DFT results

Formula; Case; Functional; min. O-Ir interatomic distance, d_min [Å]; Bader charge on the oxygen solute [e]; Additional expansion perpendicular to the boundary plane vs. the clean boundary [Å]
O at the Σ9 (221)[1-10] symmetric tilt grain boundary in fcc Ir; substituting for Ir, 4.51 solute atoms per nm²; r2SCAN; 2.01; -0.83; 0.00